Calculated properties

| Formula | Case | Method | Remark | Result |
|---|---|---|---|---|
| gas-phase reaction Hf(CH3)2Cp2 + SiH(OSiH3)3 → HfH(CH3)2Cp + Si(OSiH3)3(cyclo[CHCHCHCHCH]) | second reactant: a molecular model of a hydride; surface modeled: silica | PW6B95-D3(BJ)//ωB97X-D3(BJ) | not checked against measurements; the saddle lies below the separated products; another of the model's groups binds in the highest saddle, which may lie too low | activation enthalpy ΔH‡ at 298 K for the singlet pathway from isolated reactants 148.2 kJ/mol |
| the gas-phase reaction Ti(CH3CH(CH3)O)4 → TiH(CH3CH(CH3)O)3 + CH3C(CH3)O | - | PBE0-D3(BJ) | the same calculation in ωB97M-V missed its lab check on main-group barriers; the saddle lies below the separated products | single-step activation enthalpy at 298 K 195.9 kJ/mol; single-step activation entropy at 298 K and 1 bar 2 J/(mol K) |
| gas-phase formation of W(C2H5)F5 and Al(C2H5)2F from WF6 and Al(C2H5)3 via ligand exchange | - | PW6B95-D3(BJ)//ωB97X-D3(BJ) | not checked against measurements | activation enthalpy ΔH‡ at 298 K for the singlet pathway from isolated reactants 7.8 kJ/mol |
| formation of W(NH2NH)(OH)Cl4 from WOCl4 and N2H4 via gas-phase addition | - | r2SCAN-D4//ωB97X-D3(BJ) | not checked against measurements | activation enthalpy ΔH‡ at 298 K for the singlet pathway from isolated reactants 25.3 kJ/mol |
| gas-phase reaction Sn(OMe)4 + NH3 → Sn(NH2)(OMe)3 + MeOH | - | ωB97M(2)//PBE0-D3(BJ) | not checked against measurements; the saddle lies below the separated products; the reactants first form a complex; the barrier from the reactants' complex may be much higher | enthalpy of activation, ΔH‡, at T = 298 K for a single step, with separated reactants as the zero of enthalpy 3.2 kJ/mol |
| the gas-phase oxidative addition Co(CO)3 + HCl → CoHCl(CO)3 | - | PBE0-D3(BJ)//ωB97X-D3(BJ) | the same calculation in ωB97M-V missed its lab check on activation energies | enthalpy of activation at 298 K (doublet pathway, from separated reactants) -9.9 kJ/mol |
| gas-phase reaction Al(CH2CHCH2)I2 → AlI + CH2CHCH2I | - | r2SCAN+rVV10//PBE0-D3(BJ) | the same calculation in ωB97M-V missed its lab check on main-group barriers; the saddle lies below the separated products; a bond opens before this saddle, over an unknown barrier | single-step activation enthalpy at 298 K 229.3 kJ/mol |
| gas-phase reaction Ge(OEt)4 → Ge(OH)(OEt)3 + C2H4 | - | r2SCAN-D4//PBE0-D3(BJ) | not checked against measurements | single-step enthalpy barrier at 298 K 236.2 kJ/mol |
| the gas-phase protolysis SiH3N(CH3)2 + HCl → SiH3Cl + HN(CH3)2 | - | PW6B95-D3(BJ)//ωB97X-D3(BJ) | the same calculation in ωB97M-V missed its lab check on activation energies | activation enthalpy ΔH‡ at 298 K for the singlet pathway from isolated reactants -19.6 kJ/mol |
| the gas-phase reaction Ni(dmap)2 + HF → NiF(dmap) + Hdmap | dmap: 1-dimethylamino-2-propoxo | PBE0-D3(BJ) | not checked against measurements; the saddle lies below the separated products; a ground state's spin is unsure; the reactants first form a complex; the products need a change of spin; the barrier from the reactants' complex may be much higher | enthalpy of activation, ΔH‡, at T = 298 K for a single step, with separated reactants as the zero of enthalpy -36.0 kJ/mol; ΔS^‡ of the elementary step at 298 K and 1 bar, vs. separated reactants -142 J/(mol K) |
| gas-phase reaction AlH2(acac) → AlH(CH3C(O)CHC(CH2)O) + H2 | acac: acetylacetonate | rev-vdW-DF2//PBE0-D3(BJ) | the same calculation in ωB97M-V missed its lab check on main-group barriers | single-step activation enthalpy at 298 K 171.8 kJ/mol |
| the gas-phase reaction Sr(NEt2)2 → SrH(NEt2) + EtN=CHMe | - | ωB97M(2)//PBE0-D3(BJ) | not checked against measurements; the saddle lies below the separated products | single-step enthalpy barrier at 298 K 87.2 kJ/mol |
| gas-phase reaction Ti(C5Me5)(NMe2)3 → Ti(C5Me5)H(NMe2)2 + MeN=CH2 | - | r2SCAN-D4//PBE0-D3(BJ) | not checked against measurements | single-step enthalpy barrier at 298 K 202.8 kJ/mol |
| gas-phase reaction TiCp2Me2 + H2 → TiCpHMe2 + CpH | - | CCSD(T)//PBE0-D3(BJ) | not checked against measurements | enthalpy of activation, ΔH‡, at T = 298 K for a single step, with separated reactants as the zero of enthalpy 225.6 kJ/mol |
| gas-phase reaction SiH3(OtBu) → SiH2 + tBuOH | - | CCSD(T)//PBE0-D3(BJ) | not checked against measurements | single-step enthalpy barrier at 298 K 316.8 kJ/mol |
| gas-phase reaction Ni(Me-amd)2 → Ni(CH3NC(CH3)NCH2) + HMe-amd | HMe-amd: N,N'-dimethylacetamidine, Me-amd: N,N'-dimethylacetamidinate | r2SCAN-D4//PBE0-D3(BJ) | the same calculation in ωB97M-V missed its lab check on main-group barriers; the saddle lies below the separated products; a bond opens before this saddle, over an unknown barrier | single-step activation enthalpy at 298 K 194.4 kJ/mol |
| gas-phase formation of MoO2(SiH3)F and SiH3F from MoO2F2 and Si2H6 by silylation | - | ωB97M-V//ωB97X-D3(BJ) | not checked against measurements | activation enthalpy ΔH‡ at 298 K for the singlet pathway from isolated reactants 124.6 kJ/mol |
| gas-phase reaction As(OMe)3 + H2O → As(OH)(OMe)2 + MeOH | - | ωB97M-V//PBE0-D3(BJ) | not checked against measurements; the barrier from the reactants' complex may be much higher | enthalpy of activation, ΔH‡, at T = 298 K for a single step, with separated reactants as the zero of enthalpy 96.6 kJ/mol; Gibbs free energy of activation at 298 K and 1 bar (one step, relative to separated reactants) 145 kJ/mol; Gibbs free energy of activation at 500 K and 1 bar (one step, relative to separated reactants) 178 kJ/mol; Gibbs free energy of activation at 700 K and 1 bar (one step, relative to separated reactants) 210 kJ/mol |
| gas-phase reaction between MoOF4 and CH3 yielding MoOF3 and CH3F by abstraction | - | r2SCAN-D4//ωB97X-D3(BJ) | the same calculation in ωB97M-V missed its lab check on activation energies; the saddle lies below the separated products | enthalpy of activation at 298 K (doublet pathway, from separated reactants) 17.7 kJ/mol |
| gas-phase reaction HfCl4 + Si(OSiH3)3 → HfCl3 + SiCl(OSiH3)3 | second reactant: a molecular model of an E′ centre, which is a threefold Si with an unpaired electron; surface modeled: silica | ωB97M-V//ωB97X-D3(BJ) | not checked against measurements; the saddle lies below the separated products; another of the model's groups binds in the highest saddle, which may lie too low; strong spin-orbit coupling is left out | enthalpy of activation at 298 K (doublet pathway, from separated reactants) -26.5 kJ/mol |
| the gas-phase reaction Al(C2H5)Cl2 → AlHCl2 + C2H4 | - | ωB97M-V//PBE0-D3(BJ) | this method missed its lab check on main-group barriers | single-step activation enthalpy at 298 K 154.5 kJ/mol |
| gas-phase reaction BMe2(NHEt) → BHMe2 + HN=CHMe | - | ωB97M-V//PBE0-D3(BJ) | not checked against measurements | single-step enthalpy barrier at 298 K 229.2 kJ/mol; ΔG‡ (298 K, 1 bar), one step 234 kJ/mol; ΔG‡ (500 K, 1 bar), one step 236 kJ/mol; ΔG‡ (700 K, 1 bar), one step 238 kJ/mol |
| gas-phase reaction Al(CH3CH(CH2)CH3)2(Me-amd) → Al(CH3CH(CH2)CH2)(Me-amd) + CH3CH(CH3)CH3 | Me-amd: N,N'-dimethylacetamidinate | ωB97M(2)//PBE0-D3(BJ) | the same calculation in ωB97M-V missed its lab check on main-group barriers | single-step activation enthalpy at 298 K 247.0 kJ/mol |
| the gas-phase reaction WCl5 + Si(NH2)(OSiH3)3 → W(NH2)Cl4 + SiCl(OSiH3)3 | second reactant: a molecular model of an amino group on oxide; surface modeled: silicon oxynitride | PBE0-D3(BJ)//ωB97X-D3(BJ) | not checked against measurements; strong spin-orbit coupling is left out | enthalpy of activation at 298 K (doublet pathway, from separated reactants) -6.8 kJ/mol |